First-principles data

| formula | space group | case | theory | nearest-neighbor S-Sb distance (charge state 0) [Å] | off-centre displacement of the S atom at charge 0 [Å] |
|---|---|---|---|---|---|
| BiSbTe3 | P2/m | S_Te, an ordered alloy, on the 2n site with 1 Sb + 2 Bi neighbours at a mean 3.04 Å | r2SCAN+rVV10 | 2.62 | 0.45 |